1. pair of neutral C and Si atoms in vacuum, lowest electronic state found, positive if the Si end is positive: scalar-relativistic r2SCAN electric dipole moment at an internuclear distance of 0.7 Å 0.30 D, electric dipole moment at an internuclear distance of 0.8 Å 0.63 D, electric dipole moment at an internuclear distance of 0.9 Å 0.85 D, electric dipole moment at an internuclear distance of 1 Å 1.03 D, electric dipole moment at an internuclear distance of 1.1 Å 1.24 D, electric dipole moment at an internuclear distance of 1.2 Å 1.65 D